r²SCAN predicts that Ti3Co2Cu2Sb4 (titanium cobalt copper antimonide) (R3m) has a formation energy of -0.44 eV/atom.
r²SCAN gives Cu3TaTe4 (copper tantalum telluride) (P-43m) a bulk modulus B0 of 34 GPa.
r2SCAN+rVV10 with independent particles and HSE06's gap, where absorption reaches 1 per μm gives Sn4W7S14Cl8 (P3) (remark: by direct transitions alone, 0.10 eV above the indirect gap) a photon energy at which the absorption coefficient reaches 1 μm⁻¹ of 2.29 eV.
r²SCAN predicts that HfMoN (hafnium molybdenum nitride) (P4/nmm) has a formation energy of -1.28 eV/atom.
G0W0 with spin-orbit coupling gives ZnAlSbTe (R3m) a calculated energy band gap of 2.06 eV.
r²SCAN predicts that SnBiSb2 (tin bismuth antimonide) (R3m) has a cell volume per atom of 32.0 Å³ per atom.
r2SCAN+rVV10 gives MoOS (R3m) (temperature: 300) a phonon thermal conductivity κph in the direction where it is highest, from the Boltzmann equation with r2SCAN at 300 K of 110.91 W/(m K), a mean κ_lat at 300 K with no phonon–isotope scattering (r2SCAN phonon BTE) of 84.26 W/(m K), a four-phonon scattering rate of heat-carrying phonons normalized to their total rate at 300 K (Boltzmann equation, r2SCAN functional) of 2.6 %, a Λ50 at 300 K (phonon BTE, r2SCAN) of 101.0 nm, a lattice thermal conductivity along the a axis at 300 K from the Boltzmann transport equation with r2SCAN of 110.91 W/(m K) and a b-axis κl at T = 300 K obtained by solving the BTE with the r²SCAN functional of 110.91 W/(m K).
r2SCAN+rVV10 predicts that Li2PbSnBi5Sb (R3m) has a magnetic moment of 0.00 μB/atom.
r²SCAN predicts that the (111) intermetallic TiPtPb surface (F-43m) has a surface energy γ of 1.41 J m-2.
r²SCAN predicts that W3MoAl4B4 (tungsten molybdenum aluminum boride) (Imm2) has a shear modulus G of 156 GPa and an E-modulus of 385 GPa.
GGA-PBEsol predicts that YSc2O4 (Cmcm) has a density of 4.95 g/cm3, an energy above the lowest-energy combination of other phases of 11 meV atom⁻¹ and a total DOS at the Fermi energy of 0.15 per eV per atom.
r²SCAN predicts that the (100) facet of NiTaVO6 (nickel tantalum vanadium oxide) (C2/m) has an E_vac − E_VBM of 8.00 eV.
GGA-PBEsol predicts that the (210) facet of Ir2P (iridium phosphide) (Fm-3m) has a workfunction of 5.37 eV.
r²SCAN predicts that LiCuF4 (lithium copper fluoride) (P2_1/c) has a minimum zone-centre optical phonon frequency over the two magnetic orderings of 37 cm⁻¹ and a Γ-point spin-phonon shift of 37 cm⁻¹.
r²SCAN predicts that the (001) surface of Y2InN (Cmcm) has a surface energy γ of 1.03 J m-2.
r2SCAN+rVV10 gives CuBe4N3 (copper beryllium nitride) (R-3m) a density of 3.84 g/cm3, an energy above the lowest-energy combination of other phases of 102 meV atom⁻¹ and an E_coh of 5.21 eV/atom.